Q: What does DFT (r2SCAN) give for neutral Hᵢ in YAlSn₂ (space group P4/mmm, tetragonal) (32-atom cell, from the pure elements) (remark: doubtful)?
A: The defect formation energy is 0.83 eV.